| formula | space group | system | functional | remark | result | lab value |
|---|---|---|---|---|---|---|
| RuNiW₂ | Cmcm | - | r2SCAN | - | shear modulus 125 GPa; Young's modulus (Y) 330 GPa | - |
| orthorhombic TiY₂O₅ | - | - | r2SCAN | - | ρ 4.74 g/cm³; formation energy with respect to competing phases -20 meV atom⁻¹; E_coh 7.13 eV per atom | - |
| ScZnCsSe₂S | Cmcm | - | HSE06 | - | computed electronic band gap 2.76 eV | - |
| WAgO₃(221) surface | Pm3̄m | - | r2SCAN | - | vacuum work function 4.44 eV | - |
| MoAl₆InAg₈F₃₂ | P1̄ | - | r2SCANh | the magnetic order is undecided | net spin moment 0.06 Bohr magnetons per atom | - |
| SrBa₂Li₆Te₆ | R3̄ | - | r2SCAN+rVV10 | - | K0 30 GPa | - |
| Sc₂C(101̄3) surface | P3̄m1 | - | PBEsol | - | vacuum work function 2.98 eV | - |
| CaSrBa₂NaB₃N₆ | C2/m | - | HSE06 | - | cell volume per atom 16.1 A^3/atom | - |
| Hf₅As₄(001) surface | I4/m | - | r2SCAN | - | E_surf 0.64 J m⁻² | - |
| MnGe₂O₆ | P4₂/mnm | - | r2SCAN | - | ρ 5.88 g/cm³; formation energy with respect to competing phases 6 meV atom⁻¹; E_coh 4.99 eV per atom | - |
| SiO₂ | Ia3̄ | - | HSE06 | - | computed electronic band gap 7.76 eV | SiO2 (quartz, P3121): band gap = 9.0 eV (approximate) |
| Th₂CsP₃ | P3̄m1 | - | r2SCAN+rVV10 | - | net spin moment 0.00 Bohr magnetons per atom | - |
| TaNbB2 | Pmn21 | (012) surface | r2SCAN | - | E_surf 3.42 J m⁻² | - |
| GeV₂MoO₁₀ | P4/n | - | r2SCAN+U | - | shear modulus 34 GPa; Young's modulus (Y) 77 GPa | - |
| BeFeSi | I4mm | - | derived from r2SCAN, and from the RPA on the lowest face (on RPBE's orbitals, with r2SCAN's relaxation) | - | Griffith fracture toughness (RPA) 1.40 MPa √m | - |
| TaZr₅C₆ | P3̄m1 | - | r2SCAN | - | K0 247 GPa | - |
| Ni₂₆La₈Br₃ | P2/m | - | r2SCAN | - | K0 66 GPa | - |
| AgIrMn₂ | P4/mmm | - | revTPSS | - | cell volume per atom 14.2 A^3/atom | - |
| Hf4InGaN2 | Pmmn | - | r2SCAN | - | net spin moment 0.00 Bohr magnetons per atom | - |
| CaPd2Ga2 | I4/mmm | (105) surface | PBEsol | - | E_surf 1.14 J m⁻² | - |
| MoZnN₂ | P6₃mc | - | r2SCAN | - | shear modulus 125 GPa; Young's modulus (Y) 323 GPa | - |
| Mg₂Li₂O₃ | R3̄m | - | evGW0 | - | computed electronic band gap 8.57 eV | - |
| SnPb₂O₄(110) surface | Pbam | against: water | HSE06, as a correction to r2SCAN+rVV10 | - | IP_HSE06 5.05 eV; electron affinity χ calculated with HSE06 1.91 eV | - |
| SnZn₂SiAs₄ | I4̄ | - | r2SCAN+rVV10 | - | ρ 5.20 g/cm³; formation energy with respect to competing phases 7 meV atom⁻¹; E_coh 3.24 eV per atom | - |